[PBEsol ΔSCF on r²SCAN+rVV10 geometries] hydroxylated alpha-phase Al2O3 (0001) with 15.3 × 10¹⁴ bridging OH groups per cm², surface Al atom (bonded to 5 O; 1.4 Å below the adsorbate-free surface's top heavy atom) beside intact adsorbed SnF4, 0.73 nm⁻² coverage (remark: its lab check passed, but had no case like this; at best metastable, as a reacted form is lower; a bond of the surface opens): Al 2p3/2 core-level shift with respect to the substrate line = 0.46 eV